compound; space group; case; measured; method; result
inverse spinel cobalt ferrite; Imma, #74; -; CoFe2O4 (spinel, Fd-3m): density = 5.29 g/cm³ (X-ray density); r2SCAN+U; "crystallographic density Dx 5.26 g/cm^3; energy relative to the most stable decomposition products -31 meV atom⁻¹"
lithium borohydride (LiBH₄); Cmc2₁, #36; -; LiBH4 (Pnma): density = 0.666 g/cm³; r²SCAN; "crystallographic density Dx 0.68 g/cm^3; cohesive energy of the solid 3.19 eV per atom"
TiFe₃Co₄; P4/mmm, #123; -; -; r²SCAN; "crystallographic density Dx 7.87 g/cm^3; energy relative to the most stable decomposition products 26 meV atom⁻¹; cohesive energy of the solid 4.94 eV per atom; density of states at the Fermi level 0.36 per eV per atom"
Ba₃Ca₃SnBi₂; P6̄2m, #189; -; -; r2SCAN+rVV10; "crystallographic density Dx 5.21 g/cm^3; energy relative to the most stable decomposition products 51 meV atom⁻¹; cohesive energy of the solid 3.36 eV per atom; density of states at the Fermi level 0.53 per eV per atom"
Lu2O3; Pbcn; -; Lu2O3 (Ia-3): density = 9.41 g/cm³; PBE; "crystallographic density Dx 9.80 g/cm^3; energy relative to the most stable decomposition products 69 meV atom⁻¹; cohesive energy of the solid 7.00 eV per atom"
Mn₄AsBr₅; P1, #1; -; -; r2SCAN+U; "crystallographic density Dx 4.00 g/cm^3; energy relative to the most stable decomposition products 21 meV atom⁻¹"
zircon-type praseodymium orthovanadate; -; -; density = 4820 kg/m³; r²SCAN; "crystallographic density Dx 4.77 g/cm^3; energy relative to the most stable decomposition products -257 meV atom⁻¹"
Cu3ZnAsO8; R-3m; -; -; r²SCAN; "crystallographic density Dx 5.63 g/cm^3; cohesive energy of the solid 3.72 eV per atom; density of states at the Fermi level 0.025 per eV per atom"
PbHgO3; R3c; -; -; r²SCAN; "crystallographic density Dx 10.75 g/cm^3; energy relative to the most stable decomposition products 33 meV atom⁻¹; cohesive energy of the solid 3.07 eV per atom; density of states at the Fermi level 0.05 per eV per atom"
Na₂CoO₃; Cmc2₁, #36; -; -; r2SCAN+rVV10; "crystallographic density Dx 3.07 g/cm^3; energy relative to the most stable decomposition products 42 meV atom⁻¹; cohesive energy of the solid 4.10 eV per atom"
Zr₂CrCd₃; Pc, #7; -; -; PBE; "crystallographic density Dx 7.35 g/cm^3; energy relative to the most stable decomposition products 250 meV atom⁻¹; cohesive energy of the solid 2.98 eV per atom; density of states at the Fermi level 0.65 per eV per atom"
MoSCl₃; C2/c, #15; -; -; r2SCAN+U+rVV10; "crystallographic density Dx 3.25 g/cm^3; energy relative to the most stable decomposition products 147 meV atom⁻¹"
CsCl-type LaMg; -; nonmagnetic calculation; -; r²SCAN; "crystallographic density Dx 4.30 g/cm^3; cohesive energy of the solid 2.95 eV per atom; density of states at the Fermi level 1.06 per eV per atom"
Gd(TeO3)F; P21/m; -; -; r²SCAN; "crystallographic density Dx 5.31 g/cm^3; cohesive energy of the solid 5.22 eV per atom"
titanium dioxide (TiO₂); Pbcn, #60; -; "TiO2 (phase not stated): density = 4 g/cm³; TiO2 (rutile, P42/mnm): cohesive energy = 6.6 eV per atom"; r²SCAN; "crystallographic density Dx 4.29 g/cm^3; energy relative to the most stable decomposition products 16 meV atom⁻¹; cohesive energy of the solid 6.77 eV per atom"
gallium oxybromide (GaOBr); Pca2₁, #29; -; -; r2SCAN+rVV10; "crystallographic density Dx 4.35 g/cm^3; energy relative to the most stable decomposition products 5 meV atom⁻¹; cohesive energy of the solid 4.05 eV per atom"
KMn₂O(BO₃); C2, #5; -; -; r2SCAN+U; "crystallographic density Dx 2.98 g/cm^3; energy relative to the most stable decomposition products 107 meV atom⁻¹"
orthorhombic GeS; Pnma; -; density = 4.24 g/cm³ (single crystal, 298 K), cohesive energy = 715 kJ/mol (heats of formation); r²SCAN; "crystallographic density Dx 3.93 g/cm^3; energy relative to the most stable decomposition products 44 meV atom⁻¹; cohesive energy of the solid 3.67 eV per atom"
CaC₄; R3̄m, #166; -; -; r2SCAN+rVV10; "crystallographic density Dx 2.27 g/cm^3; energy relative to the most stable decomposition products 23 meV atom⁻¹; cohesive energy of the solid 6.68 eV per atom; density of states at the Fermi level 0.24 per eV per atom"
NaV2Se4; Pnnm; -; -; r²SCAN; "crystallographic density Dx 4.75 g/cm^3; energy relative to the most stable decomposition products 39 meV atom⁻¹; cohesive energy of the solid 3.93 eV per atom"
gunningite (ZnSO₄·H₂O); -; -; density = 3.28 g/cm³ (288 K); PBE; "crystallographic density Dx 3.19 g/cm^3; energy relative to the most stable decomposition products -1 meV atom⁻¹; cohesive energy of the solid 3.99 eV per atom"
HfTaTc₂; Fm3̄m, #225; -; -; r²SCAN; "crystallographic density Dx 13.98 g/cm^3; energy relative to the most stable decomposition products 6 meV atom⁻¹; cohesive energy of the solid 7.27 eV per atom; density of states at the Fermi level 0.78 per eV per atom"
BP; P63/mmc; -; "BP (F-43m): cohesive energy = 5.04 eV per atom (heats of formation); BP (cubic, F-43m): density = 2.97 g/cm³ (theoretical density)"; PBE; "crystallographic density Dx 1.74 g/cm^3; energy relative to the most stable decomposition products 379 meV atom⁻¹; cohesive energy of the solid 4.91 eV per atom"
Mn₃F₇; Cc, #9; -; -; r2SCAN+U; "crystallographic density Dx 3.33 g/cm^3; energy relative to the most stable decomposition products 50 meV atom⁻¹"
Li₂Pt; P6/mmm, #191; -; -; HSE06; "crystallographic density Dx 8.63 g/cm^3; energy relative to the most stable decomposition products -61 meV atom⁻¹"
RbGd2F7; C2/m; -; -; PBE; "crystallographic density Dx 5.66 g/cm^3; energy relative to the most stable decomposition products 47 meV atom⁻¹; cohesive energy of the solid 5.40 eV per atom"
Ni₂Fe₃F₁₀; C2/m, #12; -; -; r2SCAN+U; "crystallographic density Dx 4.54 g/cm^3; energy relative to the most stable decomposition products 44 meV atom⁻¹"
Rb₂MnO₃; C2/c, #15; -; -; r2SCAN+U; crystallographic density Dx 4.34 g/cm^3
DyPt₂Si; Pnma, #62; -; -; r²SCAN; "crystallographic density Dx 13.89 g/cm^3; energy relative to the most stable decomposition products -4 meV atom⁻¹; density of states at the Fermi level 0.38 per eV per atom"
Y₂Ta₇Ir₃B₈; Pmmm, #47; -; -; PBE; "crystallographic density Dx 13.47 g/cm^3; energy relative to the most stable decomposition products 49 meV atom⁻¹; cohesive energy of the solid 7.63 eV per atom; density of states at the Fermi level 0.33 per eV per atom"
La₂PoTe; R3̄m, #166; -; -; r2SCAN+rVV10; "crystallographic density Dx 7.28 g/cm^3; energy relative to the most stable decomposition products -8 meV atom⁻¹; cohesive energy of the solid 5.01 eV per atom; density of states at the Fermi level 0.61 per eV per atom"
cesium borohydride (CsBH₄); F4̄3m, #216; -; CsBH4 (Fm-3m): density = 2.42 g/cm³; r²SCAN; "crystallographic density Dx 2.49 g/cm^3; energy relative to the most stable decomposition products -121 meV atom⁻¹; cohesive energy of the solid 3.16 eV per atom"